Simulation summary

Formula, Space group, System, Method, Result
LuWO4, P-1, -, r2SCAN+U+rVV10, magnetic moment 0.00 μB per atom
Hf₂KNa₃O₆, "P6₃/mcm, no. 193", -, HSE06, computed minimum direct band gap 5.34 eV
ordered Mg₀.₇₅Hg₀.₂₅Te, "P4̄3m, no. 215", -, HSE06, lattice thermal conductivity along the most conductive direction at 300 K from the Boltzmann transport equation with HSE06 3.01 W/(m·K); HSE06 gain in phonon thermal conductivity at 300 K on removing isotope scattering 2.05 %
Ga₃RuZr₂, "Cm, no. 8", (3 1 2̄)-oriented surface, r²SCAN, surface energy per unit area 1.50 J/m^2